Simulation summary

When an O atom (bonded to 2 Ga and 1 Zn at 1.82 to 1.99 Å) in amorphous InGaZnO$_4$ quenched at 270 K/ps (non-defective cell, melt-quench realization 4) is calculated with LAK on r2SCAN geometries (remark: such values missed their lab check; a learned potential made the glass), the ¹⁷O C_Q is 5.16 MHz.

We ran rev-vdW-DF2 on MoO$_2$I$_2$* → MoOI$_2$* + O* on the Si-terminated (10$\bar{1}$1) surface of hexagonal MoSi$_2$ (remark: it probably has a faster way to split) and found that its transition-state Mo–O bond length for the bond being broken is 3.16 Å, its rigid-slab imaginary frequency at the first-order saddle point, given as a positive number is 127 cm^-1, its q$_{Bader}$(ads) at the TS is -2.42 e and its zero-point vibrational energy correction to the forward reaction barrier is -0.02 eV.

When the reaction cymene* + O* → cyclo[C(CH(CH2)(CH3))CHCHC(CH3)CHCH]* + OH* on Ru(10-15) (cymene: p-cymene) is calculated with optB88-vdW//rev-vdW-DF2 (remark: the same calculation in rev-vdW-DF2 missed its lab check), the barrier height from the separately adsorbed reactants is 1.57 eV.

When Si-doped Cu(111) with 0.25 ML Si substituted in the surface layer is calculated with r2SCAN+rVV10 (remark: the added element's arrangement is assumed), the workfunction is 4.91 eV.

We ran r2SCAN ΔSCF on r2SCAN+rVV10 geometries on a C atom (bonded to H and 2 C; one of 3 alike) of intact adsorbed MgCp2 on surface-hydroxylated m-HfO$_2$($\bar{1}$11) (2.3 OH_t and 2.3 OH_br per nm²) (surface coverage 0.76 nm⁻²) (remark: its lab check passed, but had no case like this; partly dissociated, with a bond stretched by over 18%) and found that its C 1s binding energy (referenced to the vacuum level of the adsorbate-free surface, calibrated to one measured line) is 288.26 eV.

When a single Sb adatom at a close-packed step of Mo(110) is calculated with r2SCAN+rVV10 (remark: the slab's magnetism may be an artefact), the adsorption energy difference between the foot of the step and the terrace (step minus terrace, negative if the step is favored) is -0.504 eV.

When the gas-phase bond fission of CH$_2$CHO yielding CHCHO + H (parent molecule: vinoxy radical) is calculated with B2GP-PLYP-D3(BJ)//ωB97X-D3(BJ) (remark: not checked against measurements; a species has a lower, rearranged form), the bond dissociation energy (BDE) at 0 K is 4.65 eV.

When an In atom (bonded to 6 O; 3.35 Å from the defect) at interstitial H (charge +1; as a hydroxyl; nearest metals In at 2.6 Å, In at 2.6 Å, Ga at 2.7 Å, In at 3.1 Å and Zn at 3.2 Å) in non-crystalline In–Ga–Zn oxide with [In]:[Ga]:[Zn] = 10:1:1 is calculated with r2SCAN (remark: not checked against measurements; a learned potential made the glass; without the cell's charged background, about 0.2 eV higher per unit of positive charge; with the core hole its sign may differ), the In 1s XPS binding energy shift (initial-state approximation) referenced to the mean of all In sites in the defect-free film is 0.34 eV and the defect-induced initial-state shift in the In 1s binding energy of the same atom is -0.04 eV.

We ran r2SCAN+rVV10 on a 4-atom rhodium cluster supported on bare β-Si$_3$N$_4$(0001) (most stable horizontal arrangement) (remark: the surface is metastable, as it has a lower form) and found that its minimum Rh–Rh distance within the cluster is 2.58 Å, its shortest distance to a surface N atom is 1.95 Å, its sum of the Bader charges of the cluster atoms is -0.34 e, its net Hirshfeld spin moment of the cluster is 1.6 μ_B and its adhesion energy relative to the free cluster frozen in its supported geometry (positive = bound) is 14.85 eV.

We ran HSE06 on nitrogen substituting for oxygen together with added fluorine near the amorphous Al$_2$O$_3$/amorphous InGaZnO$_4$ interface (within non-crystalline InGaZnO$_4$, 6.5 Å from interface no. 1) (remark: one site in one model; its depth differs with its charge; this method missed its lab check) and found that its a$_{iso}$ (14N, atom with the most spin, q = +3) is 44.3 MHz.

We ran r2SCAN+rVV10 on the etch step HBr(g) → Br (on 1 Mo) + H (on 2 Mo) (HBr splitting its H-Br bond, starting over Mo and S) on monolayer MoS2, with one top S in 16 missing (surface unit cell of 1.40 nm²) and found that its ΔZPE of activation from the adsorbed state is -0.10 eV, its zero-point vibrational energy correction to the TS energy, with separated reactants as the zero of energy is -0.07 eV, its zero-point energy change upon adsorption prior to reaction is 0.02 eV and its difference in zero-point vibrational energy between the product and the separated reactants is 0.06 eV.

We ran optB88-vdW//rev-vdW-DF2 on SiCl$_3$ adsorbed on the Ir(111) surface (remark: the same calculation in rev-vdW-DF2 missed its lab check) and found that its formation energy relative to HCl(g), SiH$_4$(g) and H$_2$(g) is -4.28 eV.